Calculated properties

Q: What does one-shot HSE06 on r2SCAN+rVV10 orbitals and geometries give for a slab model of the orthorhombic Pca21 ZrO2 (001) surface (free-standing, 2 cation layers) (c as polar axis, both surfaces F-substituted, each with 2 × (2 F for one O) per 27 Å², P+ and P− faces as cut) (remark: not checked against measurements; the film left that phase as it relaxed, and what it became depends on the search; rough, as the bare film leaves this phase)?
A: The energy change from the bare film (per O replaced by 2 F, taking up HF and giving off H2O, negative if favorable) is -2.182 eV.

Q: What does one-shot HSE06 on r2SCAN+rVV10 orbitals and geometries give for a slab model of the orthorhombic Pca21 Hf0.5Zr0.5O2 (001) surface (free-standing, 12 cation layers) (1 × (F⁻ adsorbate on the positive side, substitutional F at an O site on the negative side) per 26 Å² cell, Hf and Zr occupying alternate planes, polar along c) (remark: not checked against measurements; rough, as the bare film leaves this phase)?
A: The energy change from the bare film (per pair of charges put on the faces, taking up HF and giving off H2O, negative if favorable) is -1.596 eV.

Task: estimate the r2SCAN+rVV10 result for the 6-cation-layer unsupported (112) slab of anatase TiO2 (space group I41/amd) (NH3 coverage of 1 per 29 Å² on each side).
Answer: energy change from the bare film (per NH3 taken up, negative if favorable) -1.437 eV

Q: What does one-shot HSE06 on r2SCAN+rVV10 orbitals and geometries give for a slab model of the orthorhombic Pca21 HfO2 (001) surface (free-standing, 6 cation layers) (polar direction [001], HF taken up on top and bottom (1 each per 26 Å² cell), faces identified by the polarization of the freshly cut slab) (remark: not checked against measurements; the film left that phase as it relaxed, and what it became depends on the search; rough, as the bare film leaves this phase)?
A: The energy change from the bare film (per HF taken up, negative if favorable) is -1.935 eV.

Q: What does PBEsol on r2SCAN+rVV10 geometries give for a free-standing wurtzite (P6_3mc) ZnO(0001) slab with 2 cation layers (2 each of F⁻ and H⁺ adsorbed on the positive and negative surfaces, respectively, per 2×2 cell of 36 Å²) (remark: not checked against measurements; rough, as the bare film leaves this phase)?
A: The energy change from the bare film (per pair of charges put on the faces, taking up HF, negative if favorable) is -0.888 eV.

Task: estimate the PBEsol on r2SCAN+rVV10 geometries result for a free-standing wurtzite (P6_3mc) GaN(0001) slab with 4 cation layers (2×2 cell, with 1 × (N³⁻ added on the positive face and N³⁻ taken off on the negative face) per 35 Å² cell) (remark: not checked against measurements; unsure, as the film's gap is nearly or fully closed in r2SCAN+rVV10; rough, as the bare film leaves this phase).
Answer: energy change from the bare film (per pair of charges put on the faces, negative if favorable) 1.505 eV